First-principles data

## Al3Cu7Ru2 (space group I-4m2)
r2SCAN meta-GGA results
calculated band gap: 0.00 eV